We ran SevenNet-l3i5 (machine-learned potential) on CdHgOTe [P-4] (2 + 2 superlattice) (remark: doubtful: it relaxed to a cell whose proportions differ from the given one's by over 8%) and found that its bulk modulus is 59 GPa. We ran SevenNet-0 (machine-learned potential) on ZrTaV2GeSi [Pm] (2 + 2 superlattice) and found that its bulk modulus is 171 GPa. We ran HSE on Ba3SrCa4Si4 [Pm] and found that its calculated electronic band gap is 0.73 eV. When Au2In3 [P-3m1] is calculated with HSE (remark: doubtful: it includes the strain energy of another functional's geometry), the ΔH_f is -0.18 eV per atom.